Calculated properties

At the r²SCAN level, a pair made of Sn substituting for Si and B substituting for Si in α-quartz silica (charge -1) (remark: such values missed their lab check) shows an initial-state O 1s core-level shift ΔEB with respect to the perfect crystal for the atom at 3.1 Å from the defect centre of -1.01 eV, an initial-state Si 2p core-level shift ΔEB with respect to the perfect crystal for the atom at 3.2 Å from the defect centre of -1.00 eV, an initial-state Si 2p core-level shift ΔEB with respect to the perfect crystal for the atom at 3.5 Å from the defect centre of -1.08 eV, an initial-state Si 2p core-level shift ΔEB with respect to the perfect crystal for the atom at 3.7 Å from the defect centre of -0.91 eV, an initial-state Si 2p core-level shift ΔEB with respect to the perfect crystal for the atom at 3.8 Å from the defect centre of -1.18 eV and an initial-state Si 2p core-level shift ΔEB with respect to the perfect crystal for the atom at 4.1 Å from the defect centre of -0.85 eV.
At the r²SCAN level, F on O's site next to N on O's site in HfZrO4 in Pc (polar orthorhombic phase, Hf and Zr in alternate (001) planes, charge +2, on the O site with 2 Hf at 2.04 to 2.13 Å and 1 Zr at 2.17 Å and the O site with 2 Zr at 2.04 to 2.16 Å and 1 Hf at 2.13 Å) (remark: such values missed their lab check) shows an initial-state O 1s core-level shift ΔEB with respect to the perfect crystal for the atom at 3.3 Å from the defect centre of 0.21 eV, an initial-state O 1s BE shift vs. pristine bulk (one atom at 3.8 Å from the defect center, lower-valued of 2 distinct environments there) of 0.23 eV, an initial-state ΔEB(O 1s) w.r.t. perfect crystal (one atom at r = 3.8 Å from defect center, higher-valued of 2 site types at this r) of 0.47 eV, an initial-state O 1s core-level shift ΔEB with respect to the perfect crystal for the atom at 4.0 Å from the defect centre of 0.18 eV, an initial-state O 1s core-level shift ΔEB with respect to the perfect crystal for the atom at 4.2 Å from the defect centre of 0.44 eV and an initial-state O 1s core-level shift ΔEB with respect to the perfect crystal for the atom at 5.7 Å from the defect centre of 0.49 eV.
At the r²SCAN level, N on O's site next to S on O's site in monoclinic HfO2 in P21/c (charge +1, on the O site with 3 Hf at 2.04 to 2.14 Å) (remark: such values missed their lab check) shows an initial-state O 1s core-level shift ΔEB with respect to the perfect crystal for the atom at 3.5 Å from the defect centre of 0.42 eV, an initial-state O 1s core-level shift ΔEB with respect to the perfect crystal for the atom at 3.7 Å from the defect centre of 0.52 eV, an initial-state O 1s BE shift vs. pristine bulk (one atom at 3.9 Å from the defect center, lower-valued of 2 distinct environments there) of 0.28 eV, an initial-state ΔEB(O 1s) w.r.t. perfect crystal (one atom at r = 3.9 Å from defect center, higher-valued of 2 site types at this r) of 0.39 eV, an initial-state O 1s core-level shift ΔEB with respect to the perfect crystal for the atom at 4.0 Å from the defect centre of 0.13 eV and an initial-state O 1s core-level shift ΔEB with respect to the perfect crystal for the atom at 4.7 Å from the defect centre of 0.39 eV.
According to r²SCAN, F on O's site next to Sn on Zn's site in wurtzite ZnO in P63mc (charge +1) (remark: such values missed their lab check) has an O 1s EB(defective) − EB(pristine), initial state only, single atom, 3rd highest value of 3 kinds of site at 3.1 Å from the defect centre of 0.65 eV, an initial-state O 1s core-level binding energy shift relative to the pristine crystal for an atom 3.1 Å from the defect center (2nd highest value among 3 inequivalent site types at that distance) of 0.75 eV, an average O 1s BE shift vs. the defect-free crystal in the initial-state approximation (2 atoms 3.1 Å from the defect centre, highest-valued of 3 groups at this distance) of 0.81 eV, an initial-state O 1s core-level binding-energy shift relative to the perfect crystal, averaged over 2 atoms 3.4 Å from the defect center of 0.35 eV and an initial-state O 1s core-level binding-energy shift relative to the perfect crystal, averaged over 2 atoms 3.6 Å from the defect center of 0.25 eV.
At the r²SCAN level, a pair made of N substituting for O and F substituting for O in monoclinic zirconium dioxide in P21/c (charge 0, on the O site with 3 Zr at 2.05 to 2.16 Å and the O site with 4 Zr at 2.15 to 2.27 Å) (remark: such values missed their lab check) shows an initial-state O 1s core-level binding-energy shift relative to the perfect crystal, averaged over 2 atoms 2.7 Å from the defect center of -0.01 eV, an initial-state O 1s core-level shift ΔEB with respect to the perfect crystal for the atom at 2.8 Å from the defect centre of -0.02 eV, an initial-state O 1s core-level shift ΔEB with respect to the perfect crystal for the atom at 2.9 Å from the defect centre of 0.00 eV, an initial-state O 1s core-level binding-energy shift relative to the perfect crystal, averaged over 3 atoms 3.1 Å from the defect center of -0.01 eV, an initial-state O 1s core-level shift ΔEB with respect to the perfect crystal for the atom at 3.3 Å from the defect centre of 0.05 eV and an initial-state O 1s core-level shift ΔEB with respect to the perfect crystal for the atom at 3.9 Å from the defect centre of 0.16 eV.
According to r²SCAN, a pair made of interstitial H and a vacant O site in wurtzite beryllium oxide (charge -1) (remark: such values missed their lab check) has an initial-state O 1s core-level shift ΔEB with respect to the perfect crystal for the atom at 4.0 Å from the defect centre of -0.78 eV.
According to r²SCAN, a pair made of an O interstitial and antisite Ga on the Zn sublattice in InGaZnO4 (IGZO) in P2/m (Ga and Zn ordered in rows, charge -1, on the O site with 2 Ga at 1.89 to 1.90 Å and 2 Zn at 1.99 to 2.34 Å) (remark: such values missed their lab check) has an initial-state O 1s core-level shift ΔEB with respect to the perfect crystal for the atom at 1.2 Å from the defect centre of -1.31 eV, an initial-state O 1s core-level shift ΔEB with respect to the perfect crystal for the atom at 1.3 Å from the defect centre of -2.07 eV, an initial-state O 1s BE shift vs. pristine bulk (one atom at 2.5 Å from the defect center, lower-valued of 2 distinct environments there) of -0.60 eV, an initial-state ΔEB(O 1s) w.r.t. perfect crystal (one atom at r = 2.5 Å from defect center, higher-valued of 2 site types at this r) of -0.04 eV, an initial-state O 1s BE shift vs. pristine bulk (one atom at 2.8 Å from the defect center, lower-valued of 2 distinct environments there) of -0.80 eV and an initial-state ΔEB(O 1s) w.r.t. perfect crystal (one atom at r = 2.8 Å from defect center, higher-valued of 2 site types at this r) of -0.30 eV.
At the r²SCAN level, a pair made of Si substituting for Al and Ge substituting for Al in sapphire (aluminum oxide) (charge -2) (remark: such values missed their lab check) shows an initial-state O 1s core-level binding-energy shift relative to the perfect crystal, averaged over 3 atoms 1.8 Å from the defect center of -0.17 eV, an initial-state O 1s core-level binding-energy shift relative to the perfect crystal, averaged over 3 atoms 2.5 Å from the defect center of -0.82 eV, an initial-state O 1s core-level binding-energy shift relative to the perfect crystal, averaged over 3 atoms 3.4 Å from the defect center of -2.15 eV and an initial-state O 1s core-level binding-energy shift relative to the perfect crystal, averaged over 3 atoms 4.1 Å from the defect center of -0.61 eV.
At the r²SCAN level, Ge on Hf's site in HfSiO4 in I41/amd (charge 0) (remark: such values missed their lab check) shows an initial-state O 1s core-level binding-energy shift relative to the perfect crystal, averaged over 2 atoms 1.9 Å from the defect center of 0.62 eV, an initial-state O 1s core-level binding energy shift relative to the pristine crystal, averaged over 2 atoms at 2.0 Å from the defect center (lower value of 2 inequivalent site types at that distance) of 0.43 eV, an initial-state O 1s core-level binding energy shift relative to the pristine crystal, averaged over 2 atoms at 2.0 Å from the defect center (higher value of 2 inequivalent site types at that distance) of 0.49 eV and an initial-state O 1s core-level binding-energy shift relative to the perfect crystal, averaged over 2 atoms 2.7 Å from the defect center of -0.71 eV.
At the r²SCAN level, W on In's site in bixbyite In2O3 in Ia-3 (charge +3, on the In site with 6 O at 2.13 to 2.23 Å) (remark: such values missed their lab check) shows an initial-state O 1s core-level binding-energy shift relative to the perfect crystal, averaged over 4 atoms 1.9 Å from the defect center of 2.11 eV, an initial-state O 1s core-level binding-energy shift relative to the perfect crystal, averaged over 2 atoms 2.1 Å from the defect center of 1.54 eV and an initial-state O 1s core-level binding-energy shift relative to the perfect crystal, averaged over 2 atoms 3.8 Å from the defect center of 1.12 eV.
At the r²SCAN level, As on Ge's site next to N on O's site in rutile GeO2 in P42/mnm (charge 0) (remark: such values missed their lab check) shows an initial-state O 1s core-level shift ΔEB with respect to the perfect crystal for the atom at 2.0 Å from the defect centre of 0.16 eV, an initial-state O 1s core-level binding-energy shift relative to the perfect crystal, averaged over 2 atoms 2.1 Å from the defect center of 0.26 eV, an initial-state Ge 2p core-level shift ΔEB with respect to the perfect crystal for the atom at 2.2 Å from the defect centre of -0.31 eV, an initial-state O 1s core-level shift ΔEB with respect to the perfect crystal for the atom at 2.2 Å from the defect centre of 0.42 eV, an initial-state Ge 2p core-level shift ΔEB with respect to the perfect crystal for the atom at 2.5 Å from the defect centre of -0.35 eV and an initial-state O 1s core-level shift ΔEB with respect to the perfect crystal for the atom at 2.8 Å from the defect centre of 0.45 eV.